First-principles data

PET-OMat-S (machine-learned potential) gives Si3C2Ge [Imm2] (-3% biaxial strain in the (001) plane) a volume of 12.8 Å³ per atom. PBE+SOC predicts that Ge3 Si2 Sn1 [P3m1] (uniaxial strain ε = +0.8% along [1-100]) has a density of states within about 0.2 eV of the Fermi level of 0.027 states/eV per atom. GGA-PBEsol gives Nb1 Si6 Ta2 [C222] a longest distance from Ta to its first shell of neighbours of 2.814 Å. EAM (force field) predicts that Co1 Cu1 Ni2 [R-3m] (remark: without LO-TO splitting) has a highest zone-center phonon frequency of 312 cm⁻¹. GGA-PBEsol predicts that C1 Hf1 N1 Ti1 [P4/mmm] (remark: without LO-TO splitting) has a highest zone-center phonon frequency of 621 cm⁻¹. optB88-vdW predicts that Al8 Cu3 Pt1 [C2] has a density of states within about 0.4 eV of the Fermi level of 0.345 states/eV per atom. rev-vdW-DF2 gives C1 Ge2 Si2 Sn1 [P3m1] (at 2 GPa) a density of states within about 0.2 eV of the Fermi level of 0.275 states/eV per atom. HSE06 hybrid DFT gives As1 Br1 Ni2 [P-6m2] (with the lattice vectors of Ni2PBr) a theoretical band gap of 0.00 eV. GGA-PBEsol predicts that La1 Pt1 [Cmcm] has a formation energy of -1.11 eV per atom. In the lab, it shows a formation enthalpy of -199 kJ/mol (298 K, high temperature calorimetry). GGA-PBE predicts that Y2ScInN4 [R-3m] has a bulk modulus of 167 GPa. LAK predicts that L10 CoPt [P4/mmm] (remark: doubtful: it includes the strain energy of another functional's geometry) has an energy relative to the CuPt type structure of -92.41 meV/atom. MS2 gives Mo1 O4 W1 [P-6m2] a hole mass (harmonic mean over directions) of 0.525 m_e. MACE-MPA-0 (machine-learned potential) gives Ag4 O4 Sn1 Sr1 [C2] a lowest optical phonon at the zone centre (negative if imaginary) of 40.57 cm⁻¹. GGA-PBEsol gives Mo1 N4 Ti3 [Cmmm] a lowest optical phonon at the zone centre (negative if imaginary) of -94.37 cm⁻¹. PET-OMat-S+D3(BJ) (machine-learned potential) predicts that Al1 Ga4 N5 [Cm] has a shear modulus (Hill average) of 111.5 GPa and a Young's modulus (Hill average) of 277.5 GPa. GGA-PBE gives C2 V1 Zr1 [P4/mmm] a formation energy of -0.50 eV per atom.